Calculated properties

According to DFT (r2SCAN), a Si vacancy defect (Vac_Si) in zinc-blende SiGe (alloy with ordered site occupancy, spin-only moment 2 μ_B at charge state 0, 3 μ_B at charge state -1, higher-energy metastable configuration at charge state 0) (remark: the spin is unsure; this method missed its lab check) has a transition level above valence band (0/-1) of 0.22 eV and a transition level below conduction band (0/-1) of 0.55 eV.

According to HSE06 on r²SCAN geometries, a Ga atom (neighbours O at 1.81, 1.84, 1.93 and 2.15 Å; H at 1.72 Å; nearest metal Ga at 2.80 Å; 1.72 Å from the defect) at an O vacancy holding two H (charge +2; as one H on metal and a hydroxyl; the missing O was bonded to 4 Ga; nearest metals Ga at 1.8 Å, Ga at 2.0 Å, Ga at 2.2 Å, Ga at 2.2 Å and Ga at 3.3 Å) in In-Ga-O in the amorphous phase (In:Ga at. ratio 1:2) (remark: such values missed their lab check; a learned potential made the glass) has a quadrupole coupling C_Q of ⁷¹Ga of -27.0 MHz and a field-gradient asymmetry η of 0.55.

At the PBE0-D3(BJ)//ωB97X-D3(BJ) level, the gas-phase dissociation MnCp(NH2) → MnCp + NH2 (remark: not checked against measurements) shows a bond dissociation energy at 0 K of 3.17 eV.

According to DFT (r2SCAN), substitutional Cl on the O site in amorphous In-Ga-O (In:Ga = 1:5) (in place of an O atom that had three Ga nearest neighbors at 1.84, 1.84 and 1.92 Å) (remark: a learned potential made the glass; not checked against measurements; one site in one model; includes a lasting rearrangement of the glass) has a reaction energy of filling the O vacancy (negative if favourable) (from ½Cl2, charge 0 when empty and +1 when filled, Fermi level at the conduction band minimum) of -1.78 eV and a reaction energy of filling the O vacancy (negative if favourable) (from ½Cl2, charge +2 when empty and +1 when filled, Fermi level at the conduction band minimum) of -2.90 eV.

At the DFT (r2SCAN) level, an O atom (bonded to 2 In and 3 Zn; 3.37 Å from the defect) at an O vacancy holding two H (charge +2; as one H on metal and a hydroxyl; the missing O was bonded to 2 In and 1 Zn; nearest metals Zn at 1.9 Å, In at 2.0 Å, In at 2.3 Å, In at 3.2 Å and In at 3.4 Å) in In-Zn-O in the amorphous phase (In:Zn at. ratio 1:1) (remark: such values missed their lab check; a learned potential made the glass) shows a quadrupole coupling C_Q of ¹⁷O of 1.21 MHz and a field-gradient asymmetry η of 0.54.

At the HSE06 on r²SCAN geometries level, an O atom (bonded to 1 Ga and 3 Zn; to 4 Zn without the defect; 2.61 Å from the defect) at interstitial H (charge -1; as H on metal; nearest metals Zn at 1.7 Å, Zn at 1.9 Å, Zn at 2.3 Å, Zn at 2.8 Å and Zn at 3.0 Å) in Ga-Zn-O in the amorphous phase (Ga:Zn at. ratio 1:1) (remark: such values missed their lab check; a learned potential made the glass; usually not the lowest form at this charge; includes a lasting rearrangement of the glass) shows a quadrupole coupling C_Q of ¹⁷O of 1.72 MHz.

According to rev-vdW-DF2//r²SCAN+rVV10, the reaction Zr* + 4 F* + 3 HCl(g) → Zr vacancy + ZrFCl3(g) + 3 HF(g) at a top Zr atom (originally bonded to 6 F) on a-ZrF₄ (1.39 nm^2 surface supercell) (remark: r2SCAN+rVV10 missed its lab check on which materials etch; one site of one small amorphous model) has an overall reaction energy per atom removed of 3.07 eV.

According to B3LYP-D4/C-PCM, the first transition state in the aqueous oxidation of the Si-H bond of Si(SiH3)(NH2)(OH)-H (a cluster model of silicon with nitrogen) by peracetic acid (3 further explicit waters, etchant at 1 mol/L, multistep oxidation; at this point: Si-O forms) has a Si-H distance (bond to the leaving group) of 1.502 Å, a magnitude of the imaginary frequency of 77 cm-1, a Si-O distance (forming bond) of 2.230 Å and an angle between the forming bond and the bond to the leaving group of 171 degrees.

At the PBE0-D3(BJ) level, the gas-phase reaction Ga(nacnac) → Ga + nacnac (nacnac: N,N'-dimethyl-2,4-pentanediiminato) shows a Ga-N distance to the leaving ligand in the reactant of 2.043 Å, a total Wiberg-Mayer bond order to the leaving ligand of 1.29, a Bader charge on the leaving ligand in the reactant of -0.59 e and an electronic dissociation energy to unrelaxed fragments of 440 kJ/mol.

At the HSE06-D3//r²SCAN+rVV10 level, HfCl₄ adsorbed on hydroxylated tetragonal SrTiO₃(001), SrO-terminated, with 3.3 OH bridging two Sr and 3.3 lattice OH per nm² (intact molecule, surface coverage 0.83 nm^-2) (remark: not checked against measurements; the real surface's reconstruction is left out; the surface is metastable, as it has a lower form; a bond of the surface opens) shows an adsorption energy (negative if bound) of -4.41 eV.

At the a mean-field microkinetic model on r²SCAN+rVV10//rev-vdW-DF2 (worse than guessing on published processes) level, Rh growth on Rh(111) by thermal ALD with successive exposures to (1,5-cyclooctadiene)(cyclopentadienyl)rhodium, CH₃CH₂I and H₂ (doses: 10 Pa for 2 s then 100 Pa for 10 s then 100 Pa for 10 s, with 5 s purges, cod: 1,5-cyclooctadiene) (remark: this model missed its lab check; the model has no sink for the precursor's carbon, so any that stays limits growth; the slab's lower magnetic state isn't used; no growth of Rh; that may be false, as this functional puts deposition too far uphill) shows a net Rh growth per cycle (100 °C) of 0.00 atoms/nm².

According to ωB97M-V//ωB97X-D3(BJ), the gas-phase ion-pair formation e⁻ + HfBr(NMe2)3 → HfBr(NMe2)2⁺ + NMe2⁻ + e⁻ (remark: not checked against measurements) has a thermochemical threshold energy at 0 K of 9.74 eV.